DFT results

Calculations on Cs2NaScH6 (space group No. 225) with PET-MAD-S 1.6 (machine-learned potential) (remark: without LO-TO splitting) yield a highest optical phonon frequency at Γ of 1319 1/cm.
Calculations on LaCoNiAs2 (space group No. 119) with SevenNet-0 (machine-learned potential) (remark: without LO-TO splitting) yield a highest optical phonon frequency at Γ of 246 1/cm.
With vdW-DF2, we obtain for TiTaW2 (space group Imm2) (remark: without LO-TO splitting) a highest optical phonon frequency at Γ of 237 1/cm.
Calculations on TiCoAl (space group I4mm) with GGA-PBEsol (remark: without LO-TO splitting) yield a highest optical phonon frequency at Γ of 355 1/cm.
With MACE-MPA-0 (machine-learned potential), we obtain for LaPd5Ag2 (space group No. 139) (remark: without LO-TO splitting) a highest optical phonon frequency at Γ of 152 1/cm.
Calculations on HgZnSeTe (space group No. 31) with MACE-MPA-0 (machine-learned potential) (remark: without LO-TO splitting) yield a highest optical phonon frequency at Γ of 184 1/cm.
Calculations on Ti3RhPt2 (space group P4/mmm) with PET-OMAD-S (machine-learned potential) (remark: without LO-TO splitting) yield a highest optical phonon frequency at Γ of 269 1/cm.
With EAM (force field), we obtain for Ta2Mo (space group No. 164) (remark: without LO-TO splitting) a highest optical phonon frequency at Γ of 213 1/cm.
Calculations on Ti3N (space group No. 167) with GGA-PBEsol (remark: without LO-TO splitting) yield a highest optical phonon frequency at Γ of 598 1/cm.
With PET-OMat-S (machine-learned potential), we obtain for CuGeAsSe (space group No. 160) (remark: without LO-TO splitting) a highest optical phonon frequency at Γ of 269 1/cm.
Calculations on SrZnOTe (space group No. 36) with MACE-MPA-0+D3(BJ) (machine-learned potential) (remark: without LO-TO splitting) yield a highest optical phonon frequency at Γ of 453 1/cm.
Calculations on MgIrRhAl (space group F-43m) with PET-OMat-S (machine-learned potential) (remark: without LO-TO splitting) yield a highest optical phonon frequency at Γ of 343 1/cm.